With RPBE on r2SCAN geometries, we obtain for a Ge_Cu center in CuAl2 (#140) (rich limits set by the pure elements or spontaneous vacancies, ignoring other compounds) (remark: not checked against measurements) a solution energy of Ge under Cu-rich conditions, relative to bulk Ge of 1.02 eV and a solution energy of Ge under Al-rich conditions, relative to bulk Ge of 0.56 eV. With DD-PBE0 on r2SCAN geometries, we obtain for an Bi-atom interstitial in amorphous SiCN:H film material with hydrogen concentration of 39 at.% (charge 0, mean over cells' lowest sites) (remark: not checked against measurements; the glass is a bond-switching model; the glass settled further in some cells) a solution energy relative to a free bismuth atom of -0.50 eV. With r2SCAN on r2SCAN+rVV10 geometries, we obtain for one NO molecule in BPSG oxide with atomic ratios B/Si = 3/14 and P/Si = 2/14 (simulation cell Si28B6P4O75) (at one cell's lowest site, centred 2.76 Å from the nearest atom of the undisturbed glass, closest contact N to O 2.68 Å) (remark: not checked against measurements; the glass is a bond-switching model; the search can miss sites where the gas takes an electron or reacts) an incorporation energy E_inc (free-gas reference, negative means bound) of -0.10 eV. Calculations on one HF molecule in methylated silica glass (SiCOH) with equal numbers of methyl groups and Si atoms (simulation cell Si22C22O33H66) (at one cell's lowest site, centred 2.32 Å from the nearest atom of the undisturbed glass, closest contacts H to O 1.62 Å and F to H 2.41 Å) with PBE0-D3(BJ) on r2SCAN+rVV10 geometries (remark: not checked against measurements; the glass is a bond-switching model) yield an incorporation energy E_inc (free-gas reference, negative means bound) of -0.48 eV. With PBE0-D3(BJ) on r2SCAN+rVV10 geometries, we obtain for one He atom in F-doped silicon oxide (SiOF) with 7 at.% F (amorphous Si36F8O68 model) (at one cell's lowest site, centred 3.01 Å from the nearest atom of the undisturbed glass, closest contact He to F 3.01 Å) (remark: not checked against measurements; the glass is a bond-switching model) an incorporation energy E_inc (free-gas reference, negative means bound) of -0.05 eV. With r2SCAN+rVV10, we obtain for one Ne atom in amorphous hydrogenated silicon nitride (SiN:H) with 20 atomic percent hydrogen (simulation cell Si44N62H26) (at one cell's lowest site, centred 2.94 Å from the nearest atom of the undisturbed glass, closest contact Ne to H 2.94 Å) (remark: not checked against measurements; the glass is a bond-switching model) an incorporation energy E_inc (free-gas reference, negative means bound) of -0.14 eV and a zero-point energy (ZPE) contribution to the energy of solution of 0.01 eV. Calculations on a Pd_Al center in Al3Sc (#221) (rich limits set by the pure elements or spontaneous vacancies, ignoring other compounds) with PBEsol on r2SCAN geometries (remark: not checked against measurements) yield a solution energy of Pd under Al-rich conditions, relative to bulk Pd of -1.23 eV and a solution energy of Pd under Sc-rich conditions, relative to bulk Pd of -1.86 eV. Calculations on an Cu-atom interstitial in amorphous SiCN:H film material with hydrogen concentration of 39 at.% (charge -1, Fermi level at mid-gap, mean over cells' lowest sites) with DD-PBE0 on r2SCAN geometries (remark: not checked against measurements; the glass is a bond-switching model) yield a solution energy relative to a free copper atom of -1.15 eV. With r2SCAN, we obtain for an extra Sn atom in amorphous TiSi (relaxed from the largest voids, mean over sites) (remark: not checked against measurements; a learned potential made the glass) an E_sol vs. bulk Sn of 1.29 eV. Calculations on B trapped at a vacancy of Ti in TiAl3 (#139) (B next to 5 Al and 3 Ti, host Al displaced off the lattice sites, including the vacancy's formation, B taken from B2H6 with release of H2, removed Ti referred to the pure element) with RPBE on rescaled r2SCAN geometries (remark: not checked against measurements; a site further from the vacancy may bind it more) yield a heat of solution without zero-point correction of 3.37 eV and an impurity solution energy after r2SCAN zero-point correction of 3.01 eV. With optB86b-vdW on r2SCAN geometries, we obtain for Ru on P's site in MoP (P-6m2) (remark: not checked against measurements) a Ru impurity formation energy, referenced to bulk Ru and bulk P of 4.46 eV. Calculations on H trapped at a vacancy of N in TaN (#187) (H next to 6 Ta and 2 N, including the vacancy's formation, H taken from H2 gas, removed N referred to the pure element) with RPBE on rescaled r2SCAN geometries (remark: not checked against measurements) yield a heat of solution without zero-point correction of 4.75 eV and an impurity solution energy after r2SCAN zero-point correction of 4.73 eV.